First-principles data

Within DFT (LDA), Si3C2 in #8 (+1.6% biaxial strain in the (001) plane) is found to have an electronic density of states near the Fermi level (within about 0.2 eV) of 0.161 states/eV per atom.
Co2FeSn in #123 was studied in DFT (PBEsol), where its electronic density of states near the Fermi level (within about 0.2 eV) equals 0.897 states/eV per atom, its average electron speed at the Fermi level equals 2.469 10⁵ m/s, its spin polarization around the Fermi energy equals -55.41 %, its isotropic shear modulus μ (Hill approximation) equals 64.25 GPa, its Hill-averaged Young's modulus equals 171.5 GPa and its elastic constant C11 equals 271.2 GPa.
Within DFT (r2SCAN), Ca2Pt3Ag in #166 (on the lattice of Ca2Pt3Cu) is found to have an electronic density of states near the Fermi level (within about 0.2 eV) of 0.512 states/eV per atom, a direction-averaged ω_p of 4.585 eV, an ω_p (basal plane) of 4.796 eV, a bare c-axis plasma frequency ω_p,c of 4.130 eV, a (ρλ)_avg over directions of 13.58 10⁻¹⁶ Ω m² and a ρ_0λ within the basal plane of 12.57 10⁻¹⁶ Ω m².
Ba2TiTaO6 in Fm-3m was studied in BLYP, where its electronic density of states near the Fermi level (within about 0.2 eV) equals 0.230 states/eV per atom.